First-principles data

The 11 O atoms (those within 4 Å of the defect) at interstitial H (charge -1; as H on metal; nearest metals In at 1.7 Å, Ga at 2.7 Å, Zn at 3.0 Å, Zn at 3.3 Å and Ga at 3.5 Å) in amorphous InGaZnO4 of low density (5.24 g/cm³) was studied in DFT-r2SCAN (remark: not checked against measurements; a learned potential made the glass; usually not the lowest form at this charge; without the cell's charged background, about 0.2 eV higher per unit of positive charge), where its mean initial-state O 1s binding-energy shift (relative to the same atoms without the defect) equals -0.05 eV.